DFT results

Cr3Fe2PdO8 (C2/m) by PBE+U → largest single-site spin moment (m_max) 3.720 μ_B
Hf2TiNb2N5 (Immm), +1.5% biaxial strain in the (010) plane by PBE → DOS near E_F (about ±0.2 eV) 0.440 states/eV per atom, total energy per atom referenced to zero strain 9.776 meV per atom, average of the two in-plane principal stresses (tension taken as positive) 9.046 GPa
monoclinic In3V3N8 (No. 6), +3.6% biaxial strain parallel to (001), zero out-of-plane strain by PET-OMAD-S (machine-learned potential) → total energy per atom referenced to zero strain 32.12 meV per atom, average of the two in-plane principal stresses (tension taken as positive) 9.219 GPa
trigonal ordered AlP0.5As0.5 (No. 156), lattice fixed to that of Ga2PAs by GFN1-xTB (tight binding) → Voigt–Reuss–Hill shear modulus 28.22 GPa, E_Hill 70.14 GPa, C11 88.84 GPa, C12 28.52 GPa, C13 20.78 GPa, C33 91.06 GPa
clinopyroxene MgGeO3 (No. 15), under uniaxial strain of +4.5% in the [001] direction, other dimensions fixed by rigid-ion Morse (force field) → total energy per atom referenced to zero strain 11.39 meV per atom, uniaxial stress (tension positive) 6.490 GPa
ordered CdS0.5Se0.5, ultrathin sheet by HSE06 → calculated bandgap 1.03 eV
orthorhombic ordered PdGe0.5Si0.5 (No. 26), +1% [001] uniaxial strain by PBEsol (remark: doubtful) → DOS near E_F (about ±0.2 eV) 0.249 states/eV per atom
rhombohedral In2GaAlO6 (No. 146) by HSE06@PBE → calculated bandgap 3.54 eV